Q: What does r2SCAN+rVV10 give for Na2AlBr5 in Cmcm, orthorhombic?
A: The me* is 0.51 m_0.

Task: estimate the r2SCAN result for Y3Cu8In in R3m, rhombohedral.
Answer: formation enthalpy -0.20 eV atom⁻¹

Q: What does r2SCAN+rVV10 give for BiAuS2 in P1, triclinic?
A: The electron effective mass mn* (density of states) is 0.82 m_0, the conduction band effective density of states Nc at 300 K is 1.9e+19 per cm³, the splitting between the lowest and second-lowest conduction bands is 0.39 eV, the hole mass is 0.79 m_0, the mdh* is 1.9 m_0 and the hole effective density of states (Nv) at 300 K is 6.6e+19 per cm³.

Q: What does r2SCAN+U give for Rb3PuO4 in P2/c, monoclinic?
A: The Pu–O nearest-neighbor distance is 2.06 Å and the Rb–O nearest-neighbor distance is 2.69 Å.

Q: What does r2SCAN give for Y4PdPt5 in C2/m, monoclinic?
A: The G-modulus is 40.4 GPa, the Young's modulus of elasticity is 110 GPa, the ν is 0.36, the volumetric mass density is 11.7 g/cm3, the bulk modulus (K) is 125 GPa and the universal anisotropy index (5G_V/GR + KV/KR − 6) is 0.79.

Task: estimate the r2SCAN+rVV10 result for Rb2La2PaSe6 in C2/m, monoclinic.
Answer: mean Rb Bader volume 29.9 Å^3, mean La Bader volume 22.4 Å^3, mean Pa Bader volume 21.6 Å^3 and mean Se Bader volume 41.1 Å^3

Task: estimate the HSE06 result for AgCo2Te4 in Fd-3m.
Answer: calculated electronic band gap Eg with SOC included 0.00 eV

Q: What does r2SCAN give for Ti2OsPdSb2 in I-42d, tetragonal?
A: The mean Ti Bader volume is 11.2 Å^3, the mean Os Bader volume is 24.4 Å^3, the mean Pd Bader volume is 21.8 Å^3 and the mean Sb Bader volume is 24.2 Å^3.

Q: What does r2SCAN give for V5Mn4Rh in P4/mmm, tetragonal?
A: The V 3d partial density of states at the Fermi level per eV per V atom is 0.62, the Mn 3d partial density of states at the Fermi level per eV per Mn atom is 0.36 and the Rh 4d partial density of states at the Fermi level per eV per Rh atom is 0.43.

Q: What does r2SCAN give for KLi3Pa2S6 in C2/m, monoclinic?
A: The me* along b is 11 m_0 and the a-axis electron effective mass is 16 m_0.

Q: What does r2SCAN give for LaCuO3 in R-3c, rhombohedral?
A: The spacing between the uppermost valence band and the next one of like spin is 0.01 eV.

Q: What does r2SCAN give for Ca12Cu6Ga in Im-3, cubic?
A: The Cu 3d electron count per atom (filled states) is 9.9, the band center ε_3d − EF of occupied Cu states is -3.04 eV, the Ga 4s electron count per atom (filled states) is 1.7, the band center ε_4s − EF of occupied Ga states is -5.41 eV, the Ga 4p electron count per atom (filled states) is 3.7 and the band center ε_4p − EF of occupied Ga states is -0.93 eV.

Task: estimate the r2SCAN+rVV10 result for La2Te5 in Cmcm, orthorhombic.
Answer: La 5d electron count per atom (filled states) 2.0, La 4f electron count per atom (filled states) 0.2, band center ε_4f − EF of occupied La states -1.72 eV, Te 5s electron count per atom (filled states) 1.8, band center ε_5s − EF of occupied Te states -11.06 eV and Te 5p electron count per atom (filled states) 4.2

Task: estimate the r2SCAN+U result for Sr4NiRu3O12 in Im-3m, cubic.
Answer: d ln μ/d ln V of the magnetic moment μ 0.51 and bulk modulus (K) 167 GPa

Q: What does r2SCAN+U give for RaCoF6 in P-1?
A: The spacing between the uppermost valence band and the next one of like spin is 0.00 eV.

Task: estimate the r2SCAN+rVV10 result for Sc(OH)Br2·5H2O in P-1, triclinic.
Answer: first-order pressure coefficient of the electronic gap 13.6 meV/GPa, calculated band gap volume deformation potential -0.25 eV, calculated derivative of the smallest direct gap with respect to ln V -0.17 eV and bulk modulus (K) 18.7 GPa

Task: estimate the r2SCAN+U result for Sr2CoF6 in P21/c, monoclinic.
Answer: b-axis hole effective mass 34 m_0

Task: estimate the r2SCAN result for Ba5Yb8Zn4O21 in I4/m, tetragonal.
Answer: average QTAIM charge of Ba 1.53 e, average QTAIM charge of Yb 2.10 e, average QTAIM charge of Zn 1.24 e and average QTAIM charge of O -1.40 e

Task: estimate the r2SCAN result for YPt2Si2 in I4/mmm, tetragonal.
Answer: Y 4d electron count per atom (filled states) 2.1, band center ε_4d − EF of occupied Y states -3.00 eV, Pt 5d electron count per atom (filled states) 9.0, band center ε_5d − EF of occupied Pt states -4.36 eV, Si 3p electron count per atom (filled states) 3.0 and band center ε_3p − EF of occupied Si states -4.48 eV

Q: What does r2SCAN give for Y2PdSn4 in Amm2, orthorhombic?
A: The density of states at the Fermi level with spin-orbit coupling is 0.30 per eV per atom.

Q: What does r2SCAN+rVV10 give for C4H5GdN2O7S in P21/c, monoclinic?
A: The S 3p electron count per atom (filled states) is 1.2 and the band center ε_3p − E_VBM of occupied S states is -6.94 eV.

Q: What does r2SCAN give for ScCrPd6 in P4/mmm, tetragonal?
A: The g(EF) is 0.88 per eV per atom.

Q: What does r2SCAN shifted to the HSE06 gap give for Li2CrO4·2H2O in P212121, orthorhombic?
A: The lowest photon energy with direct absorption coefficient α_dir ≥ 1 μm⁻¹ is 4.53 eV, the calculated onset energy in excess of the band gap Eg is 0.00 eV, the lowest photon energy with direct absorption coefficient α_dir ≥ 10 μm⁻¹ is 4.60 eV, the direct absorption coefficient at 589 nm is 0.00 per μm and the ideal PCE at 0.5 μm absorber thickness (direct transitions only) is 0.0 %.

Task: estimate the r2SCAN+U result for dineptunium pentoxide in P2/c, monoclinic.
Answer: magnetization M 0.57 μ_B/atom